NiRu₂B₂ [No. 127] by r2SCAN => formation energy from the elements -0.22 eV atom⁻¹
MgIrGe [Pnma] by r2SCAN => size of the Ge NMR quadrupolar coupling CQ 49.0 MHz, highest Ge NQR frequency 8.13 MHz
W2P3 [C2/m] by r2SCAN => avg. Im ε_inter for λ from 800 to 2500 nm 25
Ca₃In₄Al₂ [No. 12] by r2SCAN => real part of the dielectric function at 633 nm -0.97, optical dielectric constant (imaginary part, 633 nm) 24
PuSb [No. 123] by r²SCAN+rVV10 => reflectivity (450 nm) 34 %, reflectivity (550 nm) 47 %, reflectivity (633 nm) 52 %, reflectivity (650 nm) 52 %
ErPt₃Al₅ [No. 62] by r2SCAN => ε2 at 0.5 eV excluding the intraband (Drude) term 81, ε2 at 0.75 eV excluding the intraband (Drude) term 58, ε2 at 1 eV excluding the intraband (Drude) term 45, ε2 at 1.25 eV excluding the intraband (Drude) term 34, ε2 at 1.5 eV excluding the intraband (Drude) term 25, ε2 at 2 eV excluding the intraband (Drude) term 14
MgRh₃In₂ [No. 65] by r2SCAN => real part of the dielectric function at 633 nm -1.3, optical dielectric constant (imaginary part, 633 nm) 20
LaTa₂Fe₉ [No. 166] by r2SCAN => compression modulus 148 GPa